HSE06 (partly with r2SCAN force constants) + T-matrix and Boltzmann transport predicts that a Fe_i center in diamond (C) (neutral, 2 unpaired electrons) (remark: the same calculation in r2SCAN missed its lab check; leaves out scattering by the defect's spin or reorientation; from a small supercell, whose images affect the defect strongly) has a threshold defect concentration (lowering the lattice thermal conductivity at 300 K by 10%) of 8e+17 cm⁻³ and a threshold defect concentration (lowering the lattice thermal conductivity at 300 K by 50%) of 1e+19 cm⁻³. PBEsol on HSE06 geometries predicts that the model's 7 Hf atoms bonded to seven O in the amorphous HfO2 in a stack of HfO2/SiO2 gate stack on Si(110) (remark: atoms' shifts narrowly missed their lab check; one small model of the interface; the frozen core made Hf's shifts 21% too large in test molecules) has a mean initial-state Hf 4f binding-energy shift (relative to the mean line inside the amorphous HfO2) of 0.15 eV, a lowest initial-state Hf 4f binding-energy shift (relative to the mean line inside the amorphous HfO2) of -0.12 eV and a highest initial-state Hf 4f binding-energy shift (relative to the mean line inside the amorphous HfO2) of 0.58 eV. detailed balance with unit sticking on optB88-vdW//rev-vdW-DF2 gives CuI adsorbed on Al-terminated θ-CuAl2(001) (remark: the same calculation in rev-vdW-DF2 missed its lab check on binding energies) a log10 of the desorption rate constant in s⁻¹ (200 °C) of -17.2, a log10 of the desorption rate constant in s⁻¹ (300 °C) of -11.5 and a log10 of the desorption rate constant in s⁻¹ (400 °C) of -7.4. HSE06 on r2SCAN geometries gives an O atom (bonded to 3 Ga and 1 Zn at 1.96 to 2.09 Å) in amorphous Ga-Zn-O with Ga:Zn = 1:1 (defect-free, quenched sample 2) (remark: such values missed their lab check; a learned potential made the glass) a quadrupole coupling C_Q of ¹⁷O of 2.22 MHz. r2SCAN+rVV10//rev-vdW-DF2 predicts that SiH3SiHSiH3/CoSi(100) with mixed Co/Si termination (remark: the same calculation in rev-vdW-DF2 missed its lab check; the slab's lower magnetic state isn't used) has a formation energy (against SiH4(g) and H2(g)) of -3.95 eV. r2SCAN+rVV10 gives the reaction La-O + H2O → La-OH + H-O of one molecule with one La-O bond in LaAlO3 in the amorphous state (at one 2.5 Å bond picked as typical, with the attacked La bonded to 8 O, and the leaving O to 1 Al and 3 La at angles of 92°, 98° and 104° to the bond) (remark: this method missed its lab check on reaction energies; a learned potential made the glass; other bonds change too; the search is unsure in glasses with a metal; the attacked bond doesn't fully break) a reaction energy (from the free gas and the empty glass, negative if favourable) of -0.34 eV. a mean-field microkinetic model on optB88-vdW//rev-vdW-DF2 (worse than guessing on published processes) gives MoF5 + HI + H2 thermal ALD of Mo on an Mo(110) substrate, reactants dosed in the order listed (doses: 10 Pa for 2 s then 100 Pa for 10 s then 100 Pa for 10 s, with 5 s purges) (remark: this model missed its lab check; no growth of Mo; that may be false, as this functional puts deposition too far uphill; a gap in growth may be false, as a full layer can jam in the model) a net Mo growth per cycle (200 °C) of 0.00 atoms/nm². r2SCAN-D4/SMD//B3LYP-D4 predicts that the reaction of HF with Si(OH)3–OSi(OSiH3)3 (model compound for SiO2) that cleaves the Si–O linkage in aqueous solution (3 further explicit waters, etchant at 1 mol/L, associative path) (remark: this method missed its lab check) has a Gibbs energy of the reactant complex relative to the separated reactants (25 °C) of 16.4 kJ/mol, a Gibbs energy of the first transition state relative to the separated reactants (Si-F forms and 3 H transfers, 25 °C) of 53.3 kJ/mol, a Gibbs energy of the first intermediate relative to the separated reactants (adduct, 25 °C) of 9.9 kJ/mol, a Gibbs energy of the second intermediate relative to the separated reactants (adduct, 25 °C) of 21.2 kJ/mol, a Gibbs energy of the third transition state relative to the separated reactants (Si-O breaks and H transfer, 25 °C) of 36.2 kJ/mol and a Gibbs energy of the product complex relative to the separated reactants (25 °C) of 8.8 kJ/mol. HSE06 on r2SCAN geometries predicts that a Zn atom (bonded to 4 O at 1.94 to 2.08 Å) (the higher in coupling of 2 such) in amorphous In-Zn-O with In:Zn = 1:3 (defect-free, quenched sample 4) (remark: such values missed their lab check; a learned potential made the glass) has a quadrupole coupling C_Q of ⁶⁷Zn of 28.2 MHz. rev-vdW-DF2 predicts that 2-atom Ni cluster on α-cristobalite SiO2(101) with 4.9 F per 100 Å² (lowest form found, unreacted with the surface) (remark: the same calculation in r2SCAN+rVV10 missed its lab check; rests on an intact structure that is metastable against reacting with the surface; the flat form isn't level) has an energy per atom relative to the bulk metal of 3.30 eV. r2SCAN+rVV10 predicts that the band of the antisymmetric N-H stretch of NH2 bonded to Si (one mode per cell) at the reacting site before the step N-MoF5* + N2H4 → N-MoF4(NHNH2)* + HF (earlier: MoF6 binds at N-H and loses F as HF; one surface proton had also moved) on (0001) surface of β-Si3N4 bearing 6.0 NH2 and 6.0 NH per square nanometer (1.5 nm² cell) has a mean length of the stretching bonds of 1.012 Å and a Cartesian force constant between the bond's two atoms (along the bond) of 41.8 eV/Å². detailed balance with unit sticking on optB88-vdW//rev-vdW-DF2 predicts that CH3 adspecies on the Si termination of NbSi2(10-12) (remark: the same calculation in rev-vdW-DF2 missed its lab check on binding energies) has a log10 of the desorption rate constant in s⁻¹ (200 °C) of -8.6, a log10 of the desorption rate constant in s⁻¹ (300 °C) of -4.2 and a log10 of the desorption rate constant in s⁻¹ (400 °C) of -1.1. harmonic transition-state theory on r2SCAN+rVV10//rev-vdW-DF2 predicts that the elementary step COH* → OH* + C* on the Si termination of MnP-type RhSi(011) in the b < a < c cell setting (remark: the same calculation in rev-vdW-DF2 missed its lab check on barriers) has a log10 of the forward rate constant in s⁻¹ (200 °C) of 3.1, a log10 of the forward rate constant in s⁻¹ (300 °C) of 4.7, a log10 of the forward rate constant in s⁻¹ (400 °C) of 5.9 and a log10 of the backward rate constant in s⁻¹ (300 °C, per site at unit coverages) of -5.1. binary-encounter-Bethe (BEB) theory on Hartree-Fock orbitals with an ωB97M-V threshold predicts that gaseous ZnPh (name: phenylzinc) (remark: not checked against measurements) has an electron-impact ionization rate coefficient (Maxwellian electrons, kT = 2 eV) of 9.9e-16 m³/s, an electron-impact ionization rate coefficient (Maxwellian electrons, kT = 3 eV) of 5.6e-15 m³/s, an electron-impact ionization rate coefficient (Maxwellian electrons, kT = 5 eV) of 2.8e-14 m³/s and an electron-impact ionization rate coefficient (Maxwellian electrons, kT = 10 eV) of 1.2e-13 m³/s. r2SCAN+rVV10 gives the reaction O-Zr(NMe2)3* + O3 → O-Zr(NMe2)2(NMeCH2-OOOH)* (oxidant's insertion; following O-H* + Zr(NMe2)4 → O-Zr(NMe2)3* + HNMe2; the grafted Zr is bonded to two O of the surface) on hydroxylated monoclinic ZrO2(-111), with 4.5 bridging OH per nm² (1.33 nm² cell) (remark: not checked against measurements) a reaction energy (from the separated reactants to the product) of -2.25 eV and a reaction energy (from the separated reactants to the product, at the best site found) of -2.66 eV. optB88-vdW//rev-vdW-DF2 gives the dissociation step *CNH → *NH + *C on the Al-terminated (110) facet of Al3Ti (remark: the same calculation in rev-vdW-DF2 missed its lab check) an activation barrier from the adsorbed reactant of 0.46 eV. r2SCAN+rVV10 predicts that atomic O adsorbed on bare tetragonal W2N(001), of the β-Mo2N type (coverage 0.68 per nm²) (remark: the surface is metastable, as it has a lower form) has a deformation energy of the surface of 1.14 eV, an interaction energy of the deformed adsorbate and surface of -7.83 eV, a nonlocal dispersion term of the adsorption energy of -0.06 eV, a zero-point energy change on adsorption of 0.08 eV and a highest harmonic wavenumber of the adsorbate of 921 cm-1. rev-vdW-DF2 gives CHCHCHCHCH/RhAl(110) with mixed Al/Rh termination a shortest bond from adsorbate C to surface Al of 1.99 Å, a shortest bond from adsorbate C to surface Rh of 2.17 Å and a longest C-C bond length within the adsorbate of 1.46 Å. PBE0-D3(BJ)//ωB97X-D3(BJ) gives the gas-phase dissociative electron attachment e⁻ + Zr(SiH3)(OMe)3 → Zr(OMe)3⁻ + SiH3 (remark: not checked against measurements) a thermochemical threshold energy at 0 K of 2.40 eV. r2SCAN+rVV10 predicts that the band of the Si-H stretch of SiH bonded to three Si (one mode per cell) at the reacting site after the step GeH4(g) → GeH3* + H* (at two neighbouring top atoms (bare Si and bare Si)) on otherwise H-covered Si(111) (1.2 nm² cell) (remark: the product may have lower forms) has a mean length of the stretching bonds of 1.495 Å and a Cartesian force constant between the bond's two atoms (along the bond) of 15.8 eV/Å². rev-vdW-DF2 gives the reaction Si(CH3)3(OC(CF3)(CHC(CF3)(O)))* → hfac* + Si(CH3)3* on Cu(111) (hfac: hexafluoroacetylacetonate) (remark: not checked against measurements) a reaction energy (each species adsorbed separately) of 0.46 eV. HSE06 on r2SCAN geometries predicts that an O atom (bonded to 3 In and 1 Ga; 3.02 Å from the defect) at interstitial H (charge +1; as a hydroxyl; nearest metals Ga at 2.4 Å, Zn at 2.7 Å, In at 2.7 Å, Ga at 2.8 Å and In at 3.0 Å) in amorphous phase of In-Ga-Zn-O with 1:2:1 cation stoichiometry (remark: such values missed their lab check; a learned potential made the glass) has a quadrupole coupling C_Q of ¹⁷O of 1.65 MHz. HSE06 gives a W_Y center in rhombohedral YOF [R-3m] an emission width at 300 K (hole capture at charge +1) of 0.79 eV. PBE0-D3(BJ)//ωB97X-D3(BJ) predicts that gaseous CoCp(PH3) (name: (cyclopentadienyl)(phosphine)cobalt) (remark: not checked against measurements) has a vertical ionization energy of 6.43 eV, an adiabatic ionization energy of 6.26 eV, an adiabatic electron affinity of 0.00 eV and an anion vertical detachment energy of 0.34 eV. r2SCAN on r2SCAN+rVV10 geometries gives the reaction Si-O + HCl → Si-Cl + H-O of one molecule with one Si-O bond in Si30C10O55H30 supercell representing OSG (SiCOH) with 1 terminal methyl per 3 Si (at one 1.62 Å bond picked as typical, with the attacked Si bonded to 4 O, and the leaving O to 2 Si at an angle of 137° to the bond) (remark: the same calculation in r2SCAN+rVV10 missed its lab check on reaction energies; the glass is a bond-switching model) a reaction energy (from the free gas and the empty glass, negative if favourable) of 1.32 eV. r2SCAN+rVV10 predicts that Sn-substituted anatase TiO2 (7 Sn on Ti sites per 8 formula units) (one quasi-random cell, stress-free, space group P-42m) (remark: not checked against measurements) has a shortest lattice constant of 3.959 Å, a middle lattice constant of 3.959 Å, a longest lattice constant of 10.170 Å, a volume per formula unit of 39.85 Å³ and a largest displacement from an ideal site of 0.12 Å. HSE06 predicts that interstitial O2 in amorphous In-Zn-O (In:Zn = 5:1) (at a site beside a void where it rests at charge 0 as a triplet O2 molecule, with O bonded to In at 2.64 Å, and O bonded to In at 2.47 Å) (remark: a learned potential made the glass; not checked against measurements, and a related check on crystals missed; one site in one model) has a transition level below conduction band (0/-1) of 0.57 eV. PBEsol on r2SCAN geometries gives a v_Hf^0 center in HfB2 [P6/mmm] (remark: not checked against measurements; may not be converged with the cell's size) a formation energy (against bulk Hf) of 5.10 eV. harmonic transition-state theory on optB88-vdW//rev-vdW-DF2 predicts that the elementary step NH3* + * → NH2* + H* on Rh(111) (remark: the same calculation in rev-vdW-DF2 missed its lab check on barriers) has a log10 of the forward rate constant in s⁻¹ (200 °C) of -1.3, a log10 of the forward rate constant in s⁻¹ (300 °C) of 1.1, a log10 of the forward rate constant in s⁻¹ (400 °C) of 2.7, a log10 of the backward rate constant in s⁻¹ (300 °C, per site at unit coverages) of 2.6 and a log10 of the reaction probability per collision from the gas (300 °C) of -5.1. HSE06 on r2SCAN+rVV10 geometries gives a freestanding (10-10)-oriented film of wurtzite AlN (P63mc, 2 cation layers thick) (bare) (remark: not checked against measurements; it may have no barrier to the lower form; only metastable; the k-mesh can miss a band edge) an electron affinity (from the bulk band edge, mean of both faces) of 1.05 eV. transition-state theory on optB88-vdW//r2SCAN+rVV10 (no better than guessing on published processes) gives the initial uptake of trimethylaluminium after the inhibitor (dimethylamino)trimethylsilane (100 Pa; a full layer wherever it stays) on clean W(110) vs. amorphous SiO2 with 4.1 OH/nm² (precursor at 10 Pa) (remark: r2SCAN+rVV10 missed its lab check on sticking probabilities; first steps on ideal surfaces, not a film's selectivity; one patch of a glass that a learned potential made; the limits are for a further step that takes 1 s or no time; the slab has a lower form; this approach missed its lab check on selectivity; uptake on SiO2 is rough; uptake on W(110) is rough) a lower limit of log10 of the uptake rate on W(110) over that on SiO2 (150 °C) of 12.4, a lower limit of log10 of the uptake rate on W(110) over that on SiO2 (250 °C) of 10.8, a upper limit of log10 of the uptake rate on W(110) over that on SiO2 (150 °C) of 14.0 and a upper limit of log10 of the uptake rate on W(110) over that on SiO2 (250 °C) of 12.8. HSE06 on r2SCAN geometries predicts that an O atom (bonded to 1 In, 1 Ga and 1 Zn; 2.94 Å from the defect) at interstitial H (charge -1; as H on metal; nearest metals Zn at 1.6 Å, In at 2.0 Å, Zn at 3.0 Å, Ga at 3.1 Å and Zn at 3.2 Å) in amorphous phase of In-Ga-Zn-O with 5:1:6 cation stoichiometry (remark: such values missed their lab check; a learned potential made the glass; usually not the lowest form at this charge) has a quadrupole coupling C_Q of ¹⁷O of 5.05 MHz.